DFT results

Ca2GeSi (space group P2_1/m, #11) by r²SCAN → Ca 3d partial density of states at the Fermi level per eV per Ca atom 0.40, Ge 4s partial density of states at the Fermi level per eV per Ge atom 0.030, Ge 4p partial density of states at the Fermi level per eV per Ge atom 0.20, Si 3p partial density of states at the Fermi level per eV per Si atom 0.21
AgBr2Cl6 (space group C2/c, #15) by r2SCAN+rVV10 → density-of-states mass m_d* for holes 6.9 mₑ, effective density of states in the valence band at room temperature 4.6e+20 per cm³, VB1–VB2 splitting in the spin channel of the VBM 0.00 eV
Sr2Zn2As3 (space group C2/m) by r²SCAN → r2SCAN band gap without spin-orbit coupling 0.34 eV
ZnMn2F6 (space group Pnnm, #58) by r2SCAN+U → effective electron mass in the b direction 0.51 mₑ, electron effective mass m_e* along the c direction 0.52 mₑ, m_e*[100] 0.57 mₑ